Calculated properties

the reaction of H2O with Si(OSiH3)3(NHSiH3) in water to give SiH3(NH2) and Si(OH)(OSiH3)3 (undissociated molecules at 1 mol/L in pure water, no explicit solvent) was studied in ωB97M-V/C-PCM//B3LYP-D4 (remark: checked against only a few measurements), where its Gibbs energy of reaction at 25 °C equals -38.7 kJ/mol.
Within ωB97M-V/C-PCM//B3LYP-D4, the aqueous reaction CH3C(O)OOH + GeH2(GeH3)2 → CH3COOH + GeH2(GeH3)(OGeH3) (undissociated molecules at 1 mol/L in pure water, no explicit solvent) (remark: checked against only a few measurements) is found to have a Gibbs energy of reaction at 25 °C of -336.4 kJ/mol.
the reaction of SiH(NH2)2(NHSiH3) with H2O in water to give SiH3(NH2) and SiH(OH)(NH2)2 (undissociated molecules at 1 mol/L in pure water, no explicit solvent) was studied in r²SCAN-D4/SMD//B3LYP-D4 (remark: checked against only a few measurements), where its Gibbs energy of reaction at 25 °C equals -42.8 kJ/mol.
the solution-phase process SiF3(OSi(OSiH3)3) + H2O → SiF3(OH) + Si(OH)(OSiH3)3 (solvent: water) (undissociated molecules at 1 mol/L in pure water, no explicit solvent) was studied in ωB97M-V/SMD//B3LYP-D4 (remark: checked against only a few measurements), where its Gibbs energy of reaction at 25 °C equals -4.7 kJ/mol and its electronic energy of reaction equals 16.9 kJ/mol.
Within DLPNO-CCSD(T)/CBS//B3LYP-D4 plus ωB97M-V/SMD solvation, the reaction of HCl with GeH3(OH) in water to give H2O and GeH3Cl (undissociated molecules at 1 mol/L in pure water, no explicit solvent) (remark: checked against only a few measurements) is found to have a Gibbs energy of reaction at 25 °C of -50.0 kJ/mol.
Within ωB97M-V/SMD//B3LYP-D4, the aqueous reaction CH3C(O)OOH + GeH(OH)3 → CH3COOH + Ge(OH)4 (undissociated molecules at 1 mol/L in pure water, no explicit solvent) (remark: checked against only a few measurements) is found to have a Gibbs energy of reaction at 25 °C of -375.7 kJ/mol and an electronic energy of reaction of -384.3 kJ/mol.
the aqueous reaction HF + H8O7Si5 (SMILES O[Si]12O[SiH2]O[SiH](O[SiH2]O1)O[SiH2]O2) → H9FO7Si5 (SMILES O[SiH2]O[SiH]1O[SiH2]O[Si](O)(F)O[SiH2]O1) (undissociated molecules at 1 mol/L in pure water, no explicit solvent) was studied in ωB97M-V/SMD//B3LYP-D4 (remark: checked against only a few measurements; the continuum hydrates HF too weakly), where its Gibbs energy of reaction at 25 °C equals -12.5 kJ/mol and its electronic energy of reaction equals -55.1 kJ/mol.
Within ωB97M-V/C-PCM//B3LYP-D4, the reaction of HF with Si(OH)2(NH2)2 in water to give NH3 and SiF(OH)2(NH2) (undissociated molecules at 1 mol/L in pure water, no explicit solvent) (remark: checked against only a few measurements) is found to have a Gibbs energy of reaction at 25 °C of -88.7 kJ/mol.
Within ωB97M-V/C-PCM//B3LYP-D4, the reaction of H2O2 with Si(OH)(GeH3)2(SiH3) in water to give H2O and Si(OH)(GeH3)2(OSiH3) (undissociated molecules at 1 mol/L in pure water, no explicit solvent) (remark: checked against only a few measurements) is found to have a Gibbs energy of reaction at 25 °C of -521.3 kJ/mol.
Within r²SCAN-D4/SMD//B3LYP-D4, the aqueous reaction H3PO4 + H8O6Si4 (SMILES O[Si]1(O)O[SiH2]O[SiH2]O[SiH2]O1) → Si(OH)2(OP(O)(OH)2)(OSiH2OSiH2OSiH2OH) (undissociated molecules at 1 mol/L in pure water, no explicit solvent) (remark: checked against only a few measurements) is found to have a Gibbs energy of reaction at 25 °C of 19.2 kJ/mol.
Within DLPNO-CCSD(T)/CBS//B3LYP-D4 plus ωB97M-V/SMD solvation, the reaction of CH3C(O)OOH with SnH3(SiH3) in water to give CH3COOH and SnH3(OSiH3) (undissociated molecules at 1 mol/L in pure water, no explicit solvent) (remark: checked against only a few measurements) is found to have a Gibbs energy of reaction at 25 °C of -433.7 kJ/mol.
the aqueous reaction HCl + Te(GeH3)(GeH2OH) → TeH(GeH3) + GeH2Cl(OH) (undissociated molecules at 1 mol/L in pure water, no explicit solvent) was studied in LC-ωPBE-D3(BJ)/SMD//B3LYP-D4 (remark: checked against only a few measurements), where its Gibbs energy of reaction at 25 °C equals -18.5 kJ/mol.
the reaction of SiF3(NHSiH3) with NH3 in water to give SiH3(NH2) and SiF3(NH2) (undissociated molecules at 1 mol/L in pure water, no explicit solvent) was studied in ωB97M-V/C-PCM//B3LYP-D4 (remark: checked against only a few measurements), where its Gibbs energy of reaction at 25 °C equals 1.6 kJ/mol.
the aqueous reaction H2O + Si2H6 → SiH2(OH)(SiH3) + H2 (undissociated molecules at 1 mol/L in pure water, no explicit solvent) was studied in ωB97M-V/SMD//B3LYP-D4 (remark: checked against only a few measurements), where its Gibbs energy of reaction at 25 °C equals -48.6 kJ/mol and its electronic energy of reaction equals -36.1 kJ/mol.
NH3 + Zn(OH)(OZn(OH)(H2O)2)(H2O)2 → Zn(OH)(NH2)(H2O)2 + Zn(OH)2(H2O)2 in aqueous solution (undissociated molecules at 1 mol/L in pure water, no explicit solvent) was studied in ωB97M-V/SMD//B3LYP-D4 (remark: checked against only a few measurements), where its Gibbs energy of reaction at 25 °C equals 22.0 kJ/mol and its electronic energy of reaction equals 51.1 kJ/mol.
Within ωB97M-V/SMD//B3LYP-D4, the reaction of HF with GeF2(SiH3)2 in water to give GeF3(SiH3) and SiH4 (undissociated molecules at 1 mol/L in pure water, no explicit solvent) (remark: checked against only a few measurements; the continuum hydrates HF too weakly) is found to have a Gibbs energy of reaction at 25 °C of -58.6 kJ/mol and an electronic energy of reaction of -50.9 kJ/mol.
Within PBE0-D3(BJ)/SMD//B3LYP-D4, the aqueous reaction HF + GeF2(GeH3)2 → GeF3(GeH3) + GeH4 (undissociated molecules at 1 mol/L in pure water, no explicit solvent) (remark: checked against only a few measurements; the continuum hydrates HF too weakly) is found to have a Gibbs energy of reaction at 25 °C of -29.9 kJ/mol.
Within LC-ωPBE-D3(BJ)/SMD//B3LYP-D4, the aqueous reaction HF + GeHF2(GeH3) → GeHF3 + GeH4 (undissociated molecules at 1 mol/L in pure water, no explicit solvent) (remark: checked against only a few measurements; the continuum hydrates HF too weakly) is found to have a Gibbs energy of reaction at 25 °C of -25.2 kJ/mol.
the aqueous reaction H2O2 + SiH(OH)(GeH3)(SiH3) → H2O + Si(OH)2(GeH3)(SiH3) (undissociated molecules at 1 mol/L in pure water, no explicit solvent) was studied in PBE0-D3(BJ)/SMD//B3LYP-D4 (remark: checked against only a few measurements), where its Gibbs energy of reaction at 25 °C equals -424.9 kJ/mol.
the aqueous reaction H2O + SiH(OH)3 → Si(OH)4 + H2 (undissociated molecules at 1 mol/L in pure water, no explicit solvent) was studied in LC-ωPBE-D3(BJ)/SMD//B3LYP-D4 (remark: checked against only a few measurements), where its Gibbs energy of reaction at 25 °C equals -84.6 kJ/mol.
the reaction of HF with Ge(OH)(GeH3)3 in water to give H2O and GeF(GeH3)3 (undissociated molecules at 1 mol/L in pure water, no explicit solvent) was studied in r²SCAN-D4/SMD//B3LYP-D4 (remark: checked against only a few measurements; the continuum hydrates HF too weakly), where its Gibbs energy of reaction at 25 °C equals -33.3 kJ/mol.
Within ωB97M-V/C-PCM//B3LYP-D4, the aqueous reaction H3PO4 + Si(OH)3(OSi(OH)2(NHSiH3)) → SiH3(NH2) + Si(OH)2(OSi(OH)3)(OP(O)(OH)2) (undissociated molecules at 1 mol/L in pure water, no explicit solvent) (remark: checked against only a few measurements) is found to have a Gibbs energy of reaction at 25 °C of -47.7 kJ/mol.
the aqueous reaction H2O + SiCl(OH)3 → HCl + Si(OH)4 (undissociated molecules at 1 mol/L in pure water, no explicit solvent) was studied in ωB97M-V/SMD//B3LYP-D4 (remark: checked against only a few measurements), where its Gibbs energy of reaction at 25 °C equals -9.7 kJ/mol and its electronic energy of reaction equals 2.0 kJ/mol.
the aqueous reaction Cl2 + SiF2(SiH3)2 → SiF2Cl(SiH3) + SiH3Cl (undissociated molecules at 1 mol/L in pure water, no explicit solvent) was studied in r²SCAN-D4/SMD//B3LYP-D4 (remark: checked against only a few measurements), where its Gibbs energy of reaction at 25 °C equals -383.3 kJ/mol.
the reaction of HCl with SiH2(SiH3)2 in water to give SiH2Cl(SiH3) and SiH4 (undissociated molecules at 1 mol/L in pure water, no explicit solvent) was studied in ωB97M-V/C-PCM//B3LYP-D4 (remark: checked against only a few measurements), where its Gibbs energy of reaction at 25 °C equals -81.5 kJ/mol.
Within r²SCAN-D4/SMD//B3LYP-D4, the reaction of HF with SiH2(OH)(SiH3) in water to give SiH2F(OH) and SiH4 (undissociated molecules at 1 mol/L in pure water, no explicit solvent) (remark: checked against only a few measurements; the continuum hydrates HF too weakly) is found to have a Gibbs energy of reaction at 25 °C of -148.1 kJ/mol.
the aqueous reaction HF + Ge(OH)3(NHGeH3) → GeH3(NH2) + GeF(OH)3 (undissociated molecules at 1 mol/L in pure water, no explicit solvent) was studied in r²SCAN-D4/SMD//B3LYP-D4 (remark: checked against only a few measurements; the continuum hydrates HF too weakly), where its Gibbs energy of reaction at 25 °C equals -42.7 kJ/mol.
the process NH2OH + Ti(OH)3(NHTi(OH)3) → Ti(OH)3(ONH2) + Ti(OH)3(NH2) in the aqueous phase (undissociated molecules at 1 mol/L in pure water, no explicit solvent) was studied in PBE0-D3(BJ)/SMD//B3LYP-D4 (remark: checked against only a few measurements), where its Gibbs energy of reaction at 25 °C equals -100.5 kJ/mol.
Within ωB97M-V/SMD//B3LYP-D4, the aqueous reaction H2O2 + SiH2(SiH3)2 → SiH2(OOH)(SiH3) + SiH4 (undissociated molecules at 1 mol/L in pure water, no explicit solvent) (remark: checked against only a few measurements) is found to have a Gibbs energy of reaction at 25 °C of -56.4 kJ/mol and an electronic energy of reaction of -52.4 kJ/mol.
the aqueous reaction SiF3(Si(SiH3)3) + H2O2 → SiF3(OSi(SiH3)3) + H2O (undissociated molecules at 1 mol/L in pure water, no explicit solvent) was studied in r²SCAN-D4/SMD//B3LYP-D4 (remark: checked against only a few measurements), where its Gibbs energy of reaction at 25 °C equals -489.0 kJ/mol.
Within ωB97M-V/C-PCM//B3LYP-D4, the process H2O2 + Ti(OH)3(OHf(OH)3) → Hf(OH)3(OOH) + Ti(OH)4 in the aqueous phase (undissociated molecules at 1 mol/L in pure water, no explicit solvent) (remark: checked against only a few measurements) is found to have a Gibbs energy of reaction at 25 °C of 5.2 kJ/mol.
the aqueous reaction CH3C(O)OOH + Si(SiH3)(OSiH3)3 → CH3COOH + Si(OSiH3)4 (undissociated molecules at 1 mol/L in pure water, no explicit solvent) was studied in ωB97M-V/SMD//B3LYP-D4 (remark: checked against only a few measurements), where its Gibbs energy of reaction at 25 °C equals -548.8 kJ/mol and its electronic energy of reaction equals -555.7 kJ/mol.